Simulation summary

With DFT-LDA, we obtain for tetragonal Mn2FeNi [P4/mmm] an energy of formation of 0.2 eV/atom. With MACE-MPA-0 (machine-learned potential), we obtain for orthorhombic Co4HfZrGe4 [Cmmm] an energy of formation of -0.5 eV/atom. With r2SCAN+rVV10+SOC, we obtain for monoclinic Mg4Zn2S3Te3 [Cm] (remark: doubtful: it includes the strain energy of another functional's geometry) an energy of formation of -1.1 eV/atom. With PET-OMat-S (machine-learned potential), we obtain for triclinic NaAgP4Bi2Se12 [P1] an energy of formation of -0.3 eV/atom. Calculations on monoclinic InGaAl2O6 [Cm] with DFT (PBE) yield an energy of formation of -2.3 eV/atom. Calculations on monoclinic KAg3Se2 [C2/m] with SevenNet-0 (machine-learned potential) yield an energy of formation of -0.4 eV/atom. Calculations on monoclinic Ga2LuScO6 [Cm] with WC (remark: doubtful: it includes the strain energy of another functional's geometry) yield an energy of formation of -2.8 eV/atom. Calculations on monoclinic PtPdSi2 [P2_1/m] with DFT (PBEsol) yield an energy of formation of -0.7 eV/atom. Calculations on cubic Si7C [P-43m] with DFT (PBE) (remark: doubtful: it includes the strain energy of another functional's geometry) yield an energy of formation of 0.2 eV/atom. Calculations on monoclinic TaNb2W3C5 [Cm] with PET-MAD-S 1.6 (machine-learned potential) yield an energy of formation of -0.3 eV/atom. With DFT (PBE), we obtain for ScZn2 [I41/amd] an energy of formation of -0.2 eV/atom. With DFT (PBE), we obtain for monoclinic TaNbC2 [C2/m] an energy of formation of -0.6 eV/atom.